D019 Ti$_{3}$Sn, As-for-Sn substitution, sublattice concentration 1/6 by HSE12s -> electronic DOS in a window of about ±0.4 eV centered on the Fermi energy 0.815 states/eV per atom
2H-niobium(IV) sulfide, Br-for-S substitution, 6.25% Br-doped by r2SCAN+rVV10 (remark: doubtful: the cells may differ in a second way, such as a distortion that only some of them made, so their differences needn't come from the stated change) -> electronic DOS in a window of about ±0.4 eV centered on the Fermi energy 0.537 states/eV per atom
monoclinic Ag$_{5}$Pd$_{3}$ (C2/m, #12) by DFT (PBEsol) -> electronic DOS in a window of about ±0.4 eV centered on the Fermi energy 0.427 states/eV per atom, mixing enthalpy (reference states: Ag and Pd, both in space group P63/mmc) -47.16 meV atom⁻¹
LaIrCoP2 (I-4m2), neutral C interstitial, 25-atom cell by r2SCAN+SOC -> electronic DOS in a window of about ±0.4 eV centered on the Fermi energy 0.547 states/eV per atom
Pd6CuIn (P4/mmm) by r2SCAN-L -> electronic DOS in a window of about ±0.4 eV centered on the Fermi energy 0.872 states/eV per atom
Ba3FeSn2O9 (P-3m1) by HSE06 hybrid DFT -> electronic DOS in a window of about ±0.4 eV centered on the Fermi energy 0.080 states/eV per atom, spin polarization around the Fermi energy 98.86 %, largest atomic spin magnetic moment 3.776 μB
orthorhombic LaYCo$_{4}$ (Pmmm, #47), Rh-for-Co substitution (site 2 of 2), sublattice concentration 1/16 by AM05 -> electronic DOS in a window of about ±0.4 eV centered on the Fermi energy 1.043 states/eV per atom, spin polarization around the Fermi energy -50.23 %, M$_{tot}$ per cell 10.39 μB, largest atomic spin magnetic moment 0.852 μB
D022 vanadium trialuminide, Y-for-vanadium substitution, sublattice concentration 1/9 by HSE06 hybrid DFT -> electronic DOS in a window of about ±0.4 eV centered on the Fermi energy 0.200 states/eV per atom